DD-PBE0 on HSE06 geometries predicts that Cu on Si's site in 4H-SiC (P63mc) (4H polytype, charge -2, spin 1/2, on the hexagonal site of Si, about Cs symmetry, nucleus: Si with 4 C at 1.81 to 1.91 Å, 3.06 Å from the atom with the most spin, mean of 2 alike) has a N↑ − N↓ in the atom's Voronoi cell of 0.004 electrons. r2SCAN on HSE06 geometries gives the Vac_O-Cl_O associate in baddeleyite (zirconium dioxide) (charge -2, spin 1/2, on the O site with 4 Zr at a mean 2.21 Å and the O site with 3 Zr at a mean 2.09 Å, about C1 symmetry, nucleus: Zr with 6 O at 2.06 to 2.26 Å, 3.47 Å from the atom with the most spin) a N↑ − N↓ in the atom's Voronoi cell of 0.111 electrons. r2SCAN on HSE06 geometries gives a Reᵢ center in diamond cubic silicon (charge 0, spin 1/2, about D2 symmetry, nucleus: Si with 4 Si at 2.35 to 2.36 Å, 5.95 Å from the atom with the most spin, mean of 4 alike) (remark: sensitive to the k-mesh) a N↑ − N↓ in the atom's Voronoi cell of 0.011 electrons. DD-PBE0 on HSE06 geometries gives a Cu_Si center in α-quartz silica (charge -2, spin 1/2, about C2 symmetry, nucleus: Cu with 4 O at 1.87 to 1.93 Å, part of the defect and with the most spin) a N↑ − N↓ in the atom's Voronoi cell of 0.880 electrons. DD-PBE0 on HSE06 geometries gives interstitial Ti in beta-Si3N4 (P63/m) (charge 0, spin 1, about Ci symmetry, nucleus: Si with 4 N at 1.74 to 1.76 Å, 2.71 Å from the atom with the most spin, mean of 2 alike) (remark: this charge is never the stable one) a N↑ − N↓ in the atom's Voronoi cell of -0.017 electrons. r2SCAN on HSE06 geometries predicts that a N_O center in sinoite (disilicon dinitride oxide) (charge 0, spin 1/2, about Cs symmetry, nucleus: Si with 1 O at 1.62 Å and 3 N at 1.72 to 1.73 Å, 3.14 Å from the atom with the most spin, mean of 2 alike) has a N↑ − N↓ in the atom's Voronoi cell of 0.000 electrons. DD-PBE0 on HSE06 geometries predicts that Cu on Ti's site in rutile TiO2 (P42/mnm) (charge -1, spin 1, about D2h symmetry, nucleus: Ti with 6 O at 1.90 to 1.99 Å, 2.92 Å from the atom with the most spin, mean of 2 alike) has a N↑ − N↓ in the atom's Voronoi cell of -0.005 electrons. r2SCAN on HSE06 geometries gives a Tiᵢ center in monoclinic hafnia (P2₁/c, No. 14) (charge +1, spin 1/2, about Ci symmetry, nucleus: Hf with 7 O at 2.03 to 2.25 Å, 4.95 Å from the atom with the most spin, mean of 2 alike) a N↑ − N↓ in the atom's Voronoi cell of 0.002 electrons. PBEsol on HSE06 geometries predicts that a vacancy of O next to a vacancy of O in HfZrO4 (Pc) (polar orthorhombic phase, Hf and Zr in alternate (001) planes, charge -1, spin 1/2, on the O site with 2 Hf and 2 Zr at a mean 2.19 Å and the O site with 2 Hf and 2 Zr at a mean 2.19 Å, about C1 symmetry, nucleus: Hf with 7 O at 2.04 to 2.26 Å, 3.5 Å from the atom with the most spin) (remark: this charge is never the stable one) has a N↑ − N↓ in the atom's Voronoi cell of 0.014 electrons.